Calculated properties

h-boron nitride (space group P63/mmc, no. 194), defect pair of nitrogen on the boron site and magnesium substituting for boron, at the measured lattice, charge +2, spin 1/2, about C1 symmetry, nucleus: B with 3 N at 1.43 to 1.44 Å, 1.43 Å from the atom with the most spin by HSE -> quadrupole coupling eQVzz/h of ¹¹B 3.74 MHz, field-gradient asymmetry η 0.21, net spin on the atom (in its Voronoi cell) -0.002 electrons, net s spin on the atom (in its PAW sphere) -0.004 electrons, net p spin on the atom (in its PAW sphere) -0.008 electrons